DFT (r2SCAN) predicts that the Rh adatom on the Si-terminated B20 RhSi(110) surface (ideal cut, lowest-energy termination) (remark: this method missed its lab check on pure metals' adatoms; uses lower magnetic states in which it wasn't relaxed) has a migration barrier (along [001]) of 0.67 eV, an activation energy of diffusion, formation plus migration (along [001], stoichiometric crystal at 300 °C) of 1.83 eV and a migration barrier counted from the lowest metastable state on its path (along [001]) of 0.46 eV. hybrid DFT (HSE06) gives silver diffusing interstitially in o-HfO₂ [No. 29] (path: the lowest for long-range travel along one line, charge +1) (remark: not checked against measurements) a migration barrier of 1.30 eV. PBEsol on r²SCAN geometries gives Ge migration by the vacancy mechanism in NiAl [Pm-3m] (on Al's site, paired with a vacancy of Al) (remark: not checked against measurements; an upper bound; activation energies built on it missed their lab check) a migration barrier (in all three dimensions) of 1.99 eV and a top of the highest hop in which the guest moves (above the lowest guest-vacancy pair) of 1.54 eV. PBEsol on r²SCAN geometries gives Cu migration by the vacancy mechanism in Re [P63/mmc] (on Re's site, paired with a vacancy of Re) (remark: not checked against measurements) a migration barrier (in all three dimensions) of 1.78 eV, a top of the highest hop in which the guest moves (above the lowest guest-vacancy pair) of 1.66 eV and a solute-vacancy binding energy (positive if they attract) of 0.12 eV. DFT (r2SCAN) predicts that the Al vacancy on the Lu-terminated (100) surface of C15 Al₂Lu (ideal cut, lowest-energy termination) (remark: this method missed its lab check on pure metals' adatoms; its lowest form is Lu vacancy plus Lu on Al's site; uses lower magnetic states in which it wasn't relaxed; this ideal face wouldn't be stable in equilibrium) has a migration barrier (along the faster of two perpendicular surface axes) of 1.47 eV, an activation energy of diffusion, formation plus migration (along the faster of two perpendicular surface axes, stoichiometric crystal at 300 °C) of 1.79 eV, a migration barrier counted from the lowest metastable state on its path (along the faster of two perpendicular surface axes) of 0.86 eV, a migration barrier (along the slower of two perpendicular surface axes) of 2.14 eV, an activation energy of diffusion, formation plus migration (along the slower of two perpendicular surface axes, stoichiometric crystal at 300 °C) of 2.45 eV and a migration barrier counted from the lowest metastable state on its path (along the slower of two perpendicular surface axes) of 1.53 eV. DFT (r2SCAN) gives lithium diffusing interstitially in Ge (path: the lowest for long-range travel, charge +1) a migration barrier of 0.47 eV. RPBE predicts that Vac_{Ta}-mediated Si_{Ta} diffusion in θ-TaN (path: the lowest for long-range travel within one plane) (remark: not checked against measurements) has a migration barrier of 3.32 eV, a migration volume (positive if pressure raises the barrier) of 4.5 Å³, a slope of the migration barrier with tensile biaxial strain in the (001) plane of -178 meV/%, a slope of the migration barrier with tensile strain under uniaxial stress along [100] (minimum over orientations) of -94 meV/% and a slope of the migration barrier with tensile strain under uniaxial stress along [100] (maximum over orientations) of -2 meV/%. PBEsol on r²SCAN geometries predicts that vacancy-mediated Ag diffusion in TiAlN2 [I41/amd] (atomically ordered alloy, impurity substituting for nitrogen and paired with a vacant nitrogen site) (remark: not checked against measurements; activation energies built on it missed their lab check) has a migration barrier (within the (001) plane) of 3.35 eV, a upper bound on the migration barrier (in all three dimensions) of 3.75 eV and a top of the highest hop in which the guest moves (above the lowest guest-vacancy pair) of 1.59 eV. RPBE predicts that V_Al-V_Y divacancy in Al₂Y [No. 227] (remark: the same calculation in r2SCAN missed its lab check on diffusion in compounds) has a migration barrier of 0.78 eV and an activation energy of diffusion, formation plus migration (stoichiometric crystal at 300 °C) of 3.66 eV. RPBE predicts that Vac_{Co}-mediated Mo_{Co} diffusion in fluorite-type CoSi₂ (path: the lowest for long-range travel) (remark: not checked against measurements) has a migration barrier of 2.35 eV, a migration volume (positive if pressure raises the barrier) of 5.5 Å³, a slope of the migration barrier with tensile biaxial strain in the (001) plane (minimum over orientations) of -147 meV/%, a slope of the migration barrier with tensile biaxial strain in the (001) plane (maximum over orientations) of 84 meV/%, a slope of the migration barrier with tensile strain under uniaxial stress along [100] (minimum over orientations) of -93 meV/% and a slope of the migration barrier with tensile strain under uniaxial stress along [100] (maximum over orientations) of 50 meV/%. DFT-PBEsol predicts that molybdenum diffusing interstitially in Si (path: the lowest for long-range travel, charge 0) (remark: a change of spin could lower the barrier) has a migration barrier of 2.45 eV. DFT (r2SCAN) predicts that Vac_{Ru}-mediated Ni_{Ru} diffusion in Ru (path: the lowest for long-range travel) has a migration barrier of 2.04 eV. DFT (r2SCAN) predicts that diffusion of the O self-interstitial along the (110) twin boundary in monoclinic ZrO2 (charge -2) (remark: not checked against measurements; no finite-size charge correction; the two grains differ in potential) has a migration barrier (along [001]) of 0.44 eV, a migration barrier (in the plane, perpendicular to [001]) of 0.95 eV and a migration barrier in the easiest direction minus the bulk's of 0.24 eV. DFT-PBEsol predicts that gallium diffusing interstitially in alpha-quartz SiO₂ [No. 154] (path: the lowest for long-range travel along one line, charge +1) (remark: not checked against measurements) has a migration barrier of 0.05 eV, a migration volume (positive if pressure raises the barrier) of 0.8 Å³, a slope of the migration barrier with tensile biaxial strain in the (001) plane of -6 meV/%, a slope of the migration barrier with tensile strain under uniaxial stress along [100] (minimum over orientations) of -44 meV/% and a slope of the migration barrier with tensile strain under uniaxial stress along [100] (maximum over orientations) of 26 meV/%. DFT (r2SCAN) predicts that Ni migration by the interstitial mechanism in Zr [P63/mmc] (remark: not checked against measurements; activation energies built on it missed their lab check) has a migration barrier (in all three dimensions) of 0.29 eV. DFT-PBEsol gives V_Ru on the Al/Ru-terminated (112) surface of Os₂Al₃-type Ru₂Al₃ (ideal cut, lowest-energy termination) (remark: the same calculation in r2SCAN missed its lab check on pure metals' adatoms; a lower path may exist; this ideal face wouldn't be stable in equilibrium; uses lower magnetic states in which it wasn't relaxed) a migration barrier (across [-110]) of 3.88 eV.